Calculated properties

At the HSE06 (partly with r2SCAN force constants) + T-matrix and Boltzmann transport level, Nb on Al's site in alpha-Al2O3 (R-3c) (charge +2, no free-carrier scattering, 1e20 defects/cm³) (remark: the same calculation in r2SCAN missed its lab check on dopants that give free carriers; the defect's scattering is probably a little low) shows a mean phonon-defect scattering rate (2 THz) of 1.3 ns⁻¹, a mean phonon-defect scattering rate (3 THz) of 13 ns⁻¹, a mean phonon-defect scattering rate (4 THz) of 190 ns⁻¹, a mean phonon-defect scattering rate (6 THz) of 140 ns⁻¹, a mean phonon-defect scattering rate (8 THz) of 140 ns⁻¹ and a mean phonon-defect scattering rate (12 THz) of 180 ns⁻¹.
According to transition-state theory on PBE0-D3(BJ), the gas-phase reaction PdCp(allyl) + H2O → PdCp(OH) + propene (remark: not checked against measurements; the saddle lies below the separated products; a ground state's spin is unsure; the products need a change of spin; the barrier from the reactants' complex may be much higher) has a log10 of the rate per molecule in s⁻¹ under 100 Pa of the co-reactant (200 °C) of -8.0, a log10 of the rate per molecule in s⁻¹ under 100 Pa of the co-reactant (300 °C) of -6.2 and a log10 of the rate per molecule in s⁻¹ under 100 Pa of the co-reactant (400 °C) of -4.9.
At the B2GP-PLYP-D3(BJ)//ωB97X-D3(BJ) level, gaseous Sb(OMe) (name: methoxoantimony) (remark: the singlet is spin-contaminated, so the true gap is probably about twice this) shows an electronic energy of the singlet relative to the triplet of 0.28 eV.
According to hybrid DFT (HSE06), B on F's site in rhombohedral YOF (R-3m) (with the pure elements as reservoirs) (remark: not checked against measurements) has a formation energy with Fermi level in mid gap of 6.16 eV, a most stable charge with Fermi level in mid gap of 4 e, a formation energy with Fermi level at valence band top (charge +4) of -7.09 eV, a formation energy with Fermi level at valence band top (charge +2) of 1.31 eV, a formation energy with Fermi level at valence band top (charge +1) of 5.88 eV and a formation energy with Fermi level at valence band top (charge 0) of 10.69 eV.
According to TASK on r2SCAN geometries, heavily Sn-doped Si₃Ge (P-4m2) with 1.56% substitution on the Ge sublattice (1.9×10²⁰ cm⁻³) (non-SOC calculation, ordered alloy host at its undoped r2SCAN lattice constants, periodic neutral impurity array) (remark: not checked against measurements) has a number of free carriers per dopant in the host's bands of 0.00.
At the PBEsol (partly with r2SCAN force constants) + T-matrix and Boltzmann transport level, a sodium-for-silicon substitution in beta-silicon nitride (P6₃/m) (-3 charge state, 1 × 10²⁰ defects per cm³, excluding phonon scattering by free carriers) (remark: the same calculation in r2SCAN missed its lab check on dopants that give free carriers; the defect's scattering is probably a little low; this method makes the pure crystal's conductivity far too high) shows a mean phonon-defect scattering rate (2 THz) of 8.7 ns⁻¹, a mean phonon-defect scattering rate (3 THz) of 140 ns⁻¹, a mean phonon-defect scattering rate (4 THz) of 170 ns⁻¹, a mean phonon-defect scattering rate (6 THz) of 290 ns⁻¹, a mean phonon-defect scattering rate (8 THz) of 220 ns⁻¹ and a mean phonon-defect scattering rate (12 THz) of 170 ns⁻¹.
At the hybrid DFT (HSE06) level, an O atom (bonded to 3 Al at 1.74 to 1.87 Å; 5.4 Å into the amorphous Al2O3 from the interface) in a stack of Al₂O₃/cation-terminated In₀.₅Ga₀.₅As(001) (remark: one small model of the interface; the alloy is an ordered stand-in) shows an intrinsic-atomic-orbital (IAO) charge of O (ground state) of -0.90 e.
At the DFT-PBEsol level, the band of the symmetric C-H stretch of CH2 bonded to C and S (one mode per cell) at the reacting site after the step OH* + EtSH → SEt* + H2O on hydroxylated monoclinic HfO2(-111), with 2.3 terminal OH and 2.3 bridging OH per nm² (1.3 nm² cell) (remark: not checked against measurements; the product may have lower forms) shows an infrared intensity (per cell, field normal to the surface) of 2.8 km/mol.
According to r2SCAN+rVV10, a shorted capacitor of polar (Pca21) Hf0.5Zr0.5O2 (111) between Ru(0001) electrodes (6 cation planes thick, ordered alloy, hcp Ru strained to fit the film, abrupt single-domain model, polarization counted from cubic fluorite, with 1/4 O removed for each outermost cation at its top interface, polarized toward the top interface) (remark: not checked against measurements) has an out-of-plane polarization in the film's middle as a share of the bulk's of 104 %.
At the ωB97M-V/SMD//B3LYP-D4 with no outer waters level, the [Ge(C₂H₃O₂)(OH)₅]²⁻ dianion in the aqueous phase (octahedral, singlet, ligand bound by 1 carboxyl O; ligand, in any protonation state: acetate) shows an intrinsic atomic orbital charge on Ge of 1.64 e, an intrinsic atomic orbital charge on the acetate ligand of -0.71 e, a mean intrinsic atomic orbital charge per hydroxide ligand of -0.59 e and an intrinsic atomic orbital charge on the most positive H of 0.378 e.
At the CCSD(T)//ωB97X-D3(BJ) level, the gas-phase ion-pair formation e⁻ + SiEt2Cl → SiEt2⁺ + Cl⁻ + e⁻ (remark: not checked against measurements) shows a thermochemical threshold energy at 0 K of 7.86 eV.
At the harmonic transition-state theory on r2SCAN+rVV10//rev-vdW-DF2 level, the surface reaction between Zn(C₂H₅)* and RhCl₃* giving Zn(C₂H₅)Cl* and RhCl₂* on rhodium (111) (remark: the same calculation in rev-vdW-DF2 missed its lab check on barriers; only an estimate, as no saddle converged; the slab's lower magnetic state isn't used; a reactant or product has no intact minimum) shows a log10 of the forward rate constant in s⁻¹ (200 °C, per site at unit coverages) of 12.2, a log10 of the forward rate constant in s⁻¹ (300 °C, per site at unit coverages) of 12.3 and a log10 of the forward rate constant in s⁻¹ (400 °C, per site at unit coverages) of 12.3.
At the r2SCAN+rVV10 level, the reaction HCl(g) → HCl(surface, split or whole) on AlN(10-10), with one OH on each top Al and one H on each top N, after adsorbing 6.5 HCl per nm² (A = 0.93 nm² per surface cell) (remark: not checked against measurements; a rebuilt layer, which a real surface needn't reach; the starting surface has a lower form) shows a mean reaction energy (from zero up to this coverage) of -1.29 eV and a mean reaction energy (from 4.3 per nm² up to this coverage) of -1.40 eV.
At the harmonic transition-state theory on RPBE//rev-vdW-DF2 level, CH₃NCCH₂* → CH₃N* + CH₂C* on Al/Ni-terminated NiAl(110) shows a log10 of the forward rate constant in s⁻¹ (200 °C) of 0.5, a log10 of the forward rate constant in s⁻¹ (300 °C) of 2.7, a log10 of the forward rate constant in s⁻¹ (400 °C) of 4.3, a log10 of the backward rate constant in s⁻¹ (300 °C, per site at unit coverages) of 1.3 and a log10 of the reaction probability per collision from the gas (300 °C) of -10.6.
At the transition-state theory on r2SCAN+rVV10 level, tetraisopropoxohafnium adsorbed on a full inhibitor layer of acetic acid (bound by AcOH + OH* → C2H3O2* + H2O; 3.4 per nm²) on a-SiO₂ with an OH site density of 4.1 sites/nm² (supercell area 1.45 nm², p_gas = 10 Pa) (remark: not checked against measurements; one patch of a glass that a learned potential made; the slab has a lower form; with estimated vibrations) shows a log10 of the equilibrium fractional coverage by the intact molecule, ignoring reactions (250 °C) of -3.8.
According to DFT (r2SCAN), W on Mo's site in MoN (Pnma) (remark: not checked against measurements; the perfect host can distort, which makes this less sure) has a solution energy (against bulk W and bulk Mo) of 0.38 eV.